formula	space group	theory	result
tetragonal ScMg₂In₅	I4/mmm	r2SCAN meta-GGA	L* 90; a* (CIELAB colour) 0.00; CIELAB b* (+ yellow, − blue) 3; CIELAB chroma C* 3
cubic AuZr₄S₈	F-43m	r2SCAN meta-GGA	main component Vzz of the EFG tensor at Au 0.00 ×10²¹ V/m²; main component Vzz of the EFG tensor at Zr 0.47 ×10²¹ V/m²; Zr-site field-gradient asymmetry parameter 0.00; magnitude of the Zr quadrupole coupling constant 2.00 MHz; highest ν_NQR(Zr) 0.599 MHz
monoclinic Sr₆TiIr₂O₁₂	C2/m	r2SCAN meta-GGA	total spin moment M_spin with spin–orbit coupling (SOC) 1.20 μB per formula unit
monoclinic Sc₅SbTe₅	C2/m	HSE06 hybrid DFT	calculated band gap with SOC 0.00 eV
orthorhombic Ba₂Ac₂Te₅	Cmce	r2SCAN+rVV10	cell volume per atom 38 Å³/atom
triclinic C₁₇H₁₄Cl₂N₂O₂	P-1	r2SCAN+rVV10	cell volume per atom 10 Å³/atom
Zr3CoNi	C2/m	r2SCAN meta-GGA	shortest Ni–Ni distance 2.30 Å; shortest Zr–Co bond length 2.48 Å
YNiRh2Ga4	R-3m	r2SCAN meta-GGA	450 nm reflectance 41 %; 550 nm reflectance 49 %; 633 nm reflectance 55 %; 650 nm reflectance 55 %